DFT results

AlO9V3 [C2/c, #15] was studied in DFT (r2SCAN), where its strongest infrared line equals 868 cm-1, its strongest infrared line's intensity equals 2796 km/mol, its total infrared intensity equals 17330 km/mol and its highest polar longitudinal frequency equals 1067 cm-1.

As2BaCo2O8 [R-3, #148] was studied in r²SCAN+U and HSE06, where its strongest infrared line equals 732 cm-1, its strongest infrared line's intensity equals 2454 km/mol, its total infrared intensity equals 6623 km/mol and its highest polar longitudinal frequency equals 909 cm-1.

O7Si2Y2 [P21/m, #11] was studied in DFT (r2SCAN), where its strongest infrared line equals 956 cm-1, its strongest infrared line's intensity equals 1340 km/mol, its total infrared intensity equals 8731 km/mol and its highest polar longitudinal frequency equals 1106 cm-1.

Within r²SCAN+rVV10 and r²SCAN, HgP2 [P63/mmc] is found to have a strongest infrared line of 57 cm-1, a strongest infrared line's intensity of 3.93 km/mol, a total infrared intensity of 5.95 km/mol and a highest polar longitudinal frequency of 59 cm-1.

Within DFT (r2SCAN), MgO13Te6 [R-3, #148] is found to have a strongest infrared line of 586 cm-1, a strongest infrared line's intensity of 2786 km/mol, a total infrared intensity of 19891 km/mol and a highest polar longitudinal frequency of 808 cm-1.

Within r²SCAN+U and HSE06, Cr3FO12Sr5 [P21, #4] is found to have a strongest infrared line of 771 cm-1, a strongest infrared line's intensity of 2606 km/mol, a total infrared intensity of 12669 km/mol and a highest polar longitudinal frequency of 909 cm-1.

Au2O3 [Fdd2, #43] was studied in DFT (r2SCAN), where its strongest infrared line equals 618 cm-1, its strongest infrared line's intensity equals 547 km/mol, its total infrared intensity equals 1434 km/mol and its highest polar longitudinal frequency equals 657 cm-1.

Cd4Se3S [Pmn21] was studied in r²SCAN+rVV10 and r²SCAN, where its strongest infrared line equals 167 cm-1, its strongest infrared line's intensity equals 340 km/mol, its total infrared intensity equals 1530 km/mol and its highest polar longitudinal frequency equals 285 cm-1.

NiO6SeZn2 [C2/c, #15] was studied in r²SCAN+U and HSE06, where its strongest infrared line equals 438 cm-1, its strongest infrared line's intensity equals 1132 km/mol, its total infrared intensity equals 5787 km/mol and its highest polar longitudinal frequency equals 755 cm-1.

Within DFT (r2SCAN), InO3Sc [R-3, #148] is found to have a strongest infrared line of 409 cm-1, a strongest infrared line's intensity of 1860 km/mol, a total infrared intensity of 4629 km/mol and a highest polar longitudinal frequency of 672 cm-1.

As2LaLi3 [P-3m1, #164] was studied in DFT (r2SCAN), where its strongest infrared line equals 197 cm-1, its strongest infrared line's intensity equals 1189 km/mol, its total infrared intensity equals 2779 km/mol and its highest polar longitudinal frequency equals 412 cm-1.

Cu3O5Sr2 [Cmmm, #65] was studied in PBEsol+U, where its strongest infrared line equals 512 cm-1, its strongest infrared line's intensity equals 1605 km/mol, its total infrared intensity equals 5751 km/mol and its highest polar longitudinal frequency equals 628 cm-1.

Within DFT (r2SCAN), AsIn3O7 [C2221, #20] is found to have a strongest infrared line of 400 cm-1, a strongest infrared line's intensity of 1155 km/mol, a total infrared intensity of 8317 km/mol and a highest polar longitudinal frequency of 860 cm-1.

AgAlCr4Se8 [F-43m] was studied in r²SCAN and HSE06, where its strongest infrared line equals 321 cm-1, its strongest infrared line's intensity equals 1219 km/mol, its total infrared intensity equals 2735 km/mol and its highest polar longitudinal frequency equals 336 cm-1.

Within DFT (r2SCAN), LiO12P4Tb [C2/c, #15] is found to have a strongest infrared line of 1035 cm-1, a strongest infrared line's intensity of 2811 km/mol, a total infrared intensity of 13330 km/mol and a highest polar longitudinal frequency of 1338 cm-1.

Within r²SCAN and HSE06, O3SrTc [Pnma, #62] is found to have a strongest infrared line of 544 cm-1, a strongest infrared line's intensity of 1705 km/mol, a total infrared intensity of 8046 km/mol and a highest polar longitudinal frequency of 779 cm-1.

MgO5Ti2 [C2/c, #15] was studied in DFT (r2SCAN), where its strongest infrared line equals 383 cm-1, its strongest infrared line's intensity equals 1789 km/mol, its total infrared intensity equals 12280 km/mol and its highest polar longitudinal frequency equals 891 cm-1.

Within r²SCAN+rVV10 and r²SCAN, Ba2GaInS5 [Cmc21, #36] is found to have a strongest infrared line of 194 cm-1, a strongest infrared line's intensity of 492 km/mol, a total infrared intensity of 3324 km/mol and a highest polar longitudinal frequency of 393 cm-1.

AgBSe2 [P-1] was studied in r²SCAN+rVV10 and r²SCAN, where its strongest infrared line equals 761 cm-1, its strongest infrared line's intensity equals 840 km/mol, its total infrared intensity equals 1143 km/mol and its highest polar longitudinal frequency equals 806 cm-1.

CrO6SrTe [P-31c, #163] was studied in r²SCAN and HSE06, where its strongest infrared line equals 445 cm-1, its strongest infrared line's intensity equals 2085 km/mol, its total infrared intensity equals 6546 km/mol and its highest polar longitudinal frequency equals 727 cm-1.

Within DFT (r2SCAN), MgO5Sn2 [Cmcm, #63] is found to have a strongest infrared line of 412 cm-1, a strongest infrared line's intensity of 988 km/mol, a total infrared intensity of 5311 km/mol and a highest polar longitudinal frequency of 766 cm-1.

Within DFT (r2SCAN), B3O6Sb [C2, #5] is found to have a strongest infrared line of 1389 cm-1, a strongest infrared line's intensity of 2718 km/mol, a total infrared intensity of 10794 km/mol and a highest polar longitudinal frequency of 1530 cm-1.

Within DFT (r2SCAN), F2KO2P [Pnma, #62] is found to have a strongest infrared line of 1311 cm-1, a strongest infrared line's intensity of 578 km/mol, a total infrared intensity of 1791 km/mol and a highest polar longitudinal frequency of 1369 cm-1.

Ba2GeS5 [Cm] was studied in r²SCAN+rVV10 and r²SCAN, where its strongest infrared line equals 428 cm-1, its strongest infrared line's intensity equals 247 km/mol, its total infrared intensity equals 1849 km/mol and its highest polar longitudinal frequency equals 494 cm-1.

Within DFT (r2SCAN), ClHg2P3 [C2/c, #15] is found to have a strongest infrared line of 113 cm-1, a strongest infrared line's intensity of 201 km/mol, a total infrared intensity of 725 km/mol and a highest polar longitudinal frequency of 441 cm-1.

Within DFT (r2SCAN), Ba2BrH3 [P-3m1, #164] is found to have a strongest infrared line of 474 cm-1, a strongest infrared line's intensity of 6240 km/mol, a total infrared intensity of 11124 km/mol and a highest polar longitudinal frequency of 996 cm-1.

NdO3Ti [Pnma, #62] was studied in r²SCAN+U and HSE06, where its strongest infrared line equals 350 cm-1, its strongest infrared line's intensity equals 884 km/mol, its total infrared intensity equals 5180 km/mol and its highest polar longitudinal frequency equals 681 cm-1.

Within r²SCAN+U and HSE06, InGeWO6 [P42nm] is found to have a strongest infrared line of 397 cm-1, a strongest infrared line's intensity of 2957 km/mol, a total infrared intensity of 9932 km/mol and a highest polar longitudinal frequency of 810 cm-1.

Ni4Nb2O9 [Pbcn] was studied in r²SCAN+U and HSE06, where its strongest infrared line equals 639 cm-1, its strongest infrared line's intensity equals 1696 km/mol, its total infrared intensity equals 13824 km/mol and its highest polar longitudinal frequency equals 868 cm-1.

Within r²SCAN+U and HSE06, Ba2CrNbO6 [P63/mmc, #194] is found to have a strongest infrared line of 223 cm-1, a strongest infrared line's intensity of 3250 km/mol, a total infrared intensity of 13226 km/mol and a highest polar longitudinal frequency of 804 cm-1.

Ca5HP3 [P63/mcm, #193] was studied in DFT (r2SCAN), where its strongest infrared line equals 701 cm-1, its strongest infrared line's intensity equals 2707 km/mol, its total infrared intensity equals 9176 km/mol and its highest polar longitudinal frequency equals 738 cm-1.

Within DFT (r2SCAN), C2InLiN4 [Pbcn, #60] is found to have a strongest infrared line of 2109 cm-1, a strongest infrared line's intensity of 6170 km/mol, a total infrared intensity of 9311 km/mol and a highest polar longitudinal frequency of 2258 cm-1.